Calculated properties

1. Mg-Rh-In compound Mg₂RhIn₅ [Cmcm, no. 63]: DFT (r2SCAN) reflectance at 450 nm 72 %, reflectance at 550 nm 75 %, reflectance at 633 nm 75 %, reflectance at 650 nm 75 %
2. La₄SbPSe₂ [P2/m, no. 10]: r2SCAN+rVV10 reflectance at 450 nm 28 %, reflectance at 550 nm 28 %, reflectance at 633 nm 23 %, reflectance at 650 nm 21 %
3. Pd-In-Sn compound Pd₂InSn [Pmmn, no. 59]: DFT (r2SCAN) reflectance at 450 nm 57 %, reflectance at 550 nm 60 %, reflectance at 633 nm 62 %, reflectance at 650 nm 63 %
4. Ca₅Ge₅Si₂ [C2/m, no. 12]: DFT (r2SCAN) reflectance at 450 nm 47 %, reflectance at 550 nm 47 %, reflectance at 633 nm 48 %, reflectance at 650 nm 48 %
5. Sc-V-Fe compound ScVFe [Imma, no. 74]: DFT (r2SCAN) reflectance at 450 nm 50 %, reflectance at 550 nm 57 %, reflectance at 633 nm 61 %, reflectance at 650 nm 62 %
6. Cr-Ni-Pd compound CrNi₂Pd [P4/mmm, no. 123]: DFT (r2SCAN) reflectance at 450 nm 51 %, reflectance at 550 nm 59 %, reflectance at 633 nm 63 %, reflectance at 650 nm 64 %
7. Hf-Pd-Zn compound Hf₃Pd₄Zn₄ [Immm, no. 71]: DFT (r2SCAN) reflectance at 450 nm 47 %, reflectance at 550 nm 55 %, reflectance at 633 nm 59 %, reflectance at 650 nm 59 %
8. yttrium scandium arsenide YSc₃As₄ [Cmmm, no. 65]: DFT (r2SCAN) reflectance at 450 nm 40 %, reflectance at 550 nm 40 %, reflectance at 633 nm 42 %, reflectance at 650 nm 42 %
9. ordered RuGe₀.₅Si₀.₅ [P4/mmm, no. 123]: DFT (r2SCAN) reflectance at 450 nm 47 %, reflectance at 550 nm 43 %, reflectance at 633 nm 44 %, reflectance at 650 nm 44 %
10. Mg8RhGa2 [C2/m]: DFT (r2SCAN) reflectance at 450 nm 70 %, reflectance at 550 nm 69 %, reflectance at 633 nm 68 %, reflectance at 650 nm 69 %
11. Mn-Pt-Cu compound MnPt₆Cu [Fm3̄m, no. 225]: DFT (r2SCAN) reflectance at 450 nm 67 %, reflectance at 550 nm 65 %, reflectance at 633 nm 65 %, reflectance at 650 nm 66 %
12. Ta-W-Mn compound Ta₂WMn [Pmma, no. 51]: DFT (r2SCAN) reflectance at 450 nm 57 %, reflectance at 550 nm 57 %, reflectance at 633 nm 55 %, reflectance at 650 nm 55 %
13. Y3Ir2Pd [Cmmm]: DFT (r2SCAN) reflectance at 450 nm 37 %, reflectance at 550 nm 48 %, reflectance at 633 nm 60 %, reflectance at 650 nm 62 %
14. Sr-Au-Sn compound Sr₂Au₆Sn₃ [P6̄2m, no. 189]: DFT (r2SCAN) reflectance at 450 nm 47 %, reflectance at 550 nm 56 %, reflectance at 633 nm 58 %, reflectance at 650 nm 59 %
15. scandium aluminum silicide ScAlSi [P6̄2m, no. 189]: DFT (r2SCAN) reflectance at 450 nm 54 %, reflectance at 550 nm 56 %, reflectance at 633 nm 57 %, reflectance at 650 nm 56 %
16. La-Rh-Al compound LaRh₂Al₉ [I4₁/amd, no. 141]: DFT (r2SCAN) reflectance at 450 nm 60 %, reflectance at 550 nm 59 %, reflectance at 633 nm 58 %, reflectance at 650 nm 59 %
17. Y-Ir-Pd-Ga compound Y₂IrPdGa₄ [Amm2, no. 38]: DFT (r2SCAN) reflectance at 450 nm 43 %, reflectance at 550 nm 50 %, reflectance at 633 nm 51 %, reflectance at 650 nm 51 %
18. scandium manganese ruthenium silicide ScMnRuSi₂ [I4̄m2, no. 119]: DFT (r2SCAN) reflectance at 450 nm 49 %, reflectance at 550 nm 50 %, reflectance at 633 nm 54 %, reflectance at 650 nm 54 %
19. Mg-Zr-Rh compound Mg₂ZrRh [P4mm, no. 99]: DFT (r2SCAN) reflectance at 450 nm 53 %, reflectance at 550 nm 42 %, reflectance at 633 nm 55 %, reflectance at 650 nm 55 %
20. copper zinc silicide Cu₆Zn₂Si [C2/m, no. 12]: DFT (r2SCAN) reflectance at 450 nm 53 %, reflectance at 550 nm 63 %, reflectance at 633 nm 73 %, reflectance at 650 nm 74 %
21. Hf-Ni-Ga-Al compound Hf₃NiGa₂Al₃ [P6̄2m, no. 189]: DFT (r2SCAN) reflectance at 450 nm 54 %, reflectance at 550 nm 54 %, reflectance at 633 nm 52 %, reflectance at 650 nm 52 %
22. palladium arsenide Pd₄As [P4̄2₁c, no. 114]: DFT (r2SCAN) reflectance at 450 nm 49 %, reflectance at 550 nm 57 %, reflectance at 633 nm 60 %, reflectance at 650 nm 61 %
23. thorium ruthenium silicide ThRu₂Si₂ [I4/mmm, no. 139]: DFT (r2SCAN) reflectance at 450 nm 40 %, reflectance at 550 nm 45 %, reflectance at 633 nm 45 %, reflectance at 650 nm 44 %
24. ordered Sr₀.₅Ca₀.₅Ag [P4/mmm, no. 123]: DFT (r2SCAN) reflectance at 450 nm 49 %, reflectance at 550 nm 52 %, reflectance at 633 nm 47 %, reflectance at 650 nm 46 %